Simulation summary

Crystal; Method; Remark; Spacing [Å]
film of Rh(111) on ζ-Fe2N-type W2C(111); r2SCAN+rVV10; -; 1.61
film of In(101) on Li-terminated γ-LiAlO2-type LiAlO2(101); r2SCAN+rVV10; -; 1.89
film of TiN(001) on BN(0001) (layered boron nitride type); r2SCAN+rVV10; -; 2.95
film of Bi(0001) on wolframite-type MgWO4(010); r2SCAN+rVV10; -; 2.86
film of Co(0001) on CrB-type YSi(111); r2SCAN+rVV10; -; 1.91
In(101) on ZrO2(110) (polar orthorhombic hafnia structure); r2SCAN+rVV10; -; 2.45
film of Co(0001) on BaO-terminated cubic perovskite-type BaSnO3(001); r2SCAN+rVV10; the interface didn't stay intact; 1.25
film of Al(001) on rock salt-type ZrC(001); r2SCAN+rVV10; -; 2.30
film of NiAl(110) on HfO2(101) (tetragonal zirconia type); r2SCAN+rVV10; -; 1.68
film of Nb(110) on Ti-terminated 211 MAX-type Ti2AlN(0001); r2SCAN+rVV10; -; 2.44
film of Pt(001) on Li-terminated γ-LiAlO2-type LiAlO2(101); r2SCAN+rVV10; -; 1.83
film of Cr(110) on Zr-terminated orthorhombic perovskite-type SrZrO3(010); r2SCAN+rVV10; -; 1.57
film of Rh(111) on scheelite-type SrMoO4(001); r2SCAN+rVV10; -; 2.02
film of Cu(111) on SrO-terminated cubic perovskite-type SrTiO3(001); r2SCAN+rVV10; -; 2.69
film of Cr(110) on Hf-terminated orthorhombic perovskite-type SrHfO3(101); r2SCAN+rVV10; -; 2.08
film of Sb(0001) on X1 oxyorthosilicate-type La2SiO5(−101); r2SCAN+rVV10; -; 2.49
film of Cr(110) on olivine-type BeAl2O4(101); r2SCAN+rVV10; -; 1.60
Pt(111) on In2O3(0001) (corundum structure); r2SCAN+rVV10; -; 2.23
film of TiN(001) on rock salt-type TiC(110); r2SCAN+rVV10; -; 2.14
CuAu(101) on CuAlO2(01−12) (delafossite structure); r2SCAN+rVV10; -; 2.18
film of Ir(001) on fluorite-type NiSi2(110); r2SCAN+rVV10; -; 1.93
Pd(001) on Y2Si2O7(110) (thortveitite structure); r2SCAN+rVV10; -; 2.02
film of TiAl(101) on Al2O3(100) (β-gallia type); r2SCAN+rVV10; -; 2.33
film of Au(111) on rock salt-type SrO(001); r2SCAN+rVV10; -; 2.88